Computed values

| Crystal | Symmetry | System | Functional | Result |
|---|---|---|---|---|
| tetragonal Pt9TaY2 | P4/mmm | - | SCAN+rVV10 | density of states within about 0.4 eV of the Fermi level 0.368 states/eV per atom |
| GaAl2N2As | P3m1 | - | optB86b-vdW | density of states within about 0.4 eV of the Fermi level 0.131 states/eV per atom |
| beta-manganese dioxide | - | iron atom occupying a manganese lattice site, 1 out of 8 | DFT-r2SCAN | density of states within about 0.4 eV of the Fermi level 0.070 states/eV per atom; spin polarisation near the Fermi level 39.56 %; net spin moment of the cell 0.999 μB; largest spin moment on one atom 2.418 μB |
| monoclinic Cu8In3Mg | Cm | - | vdW-DF3-opt2 | density of states within about 0.4 eV of the Fermi level 0.351 states/eV per atom |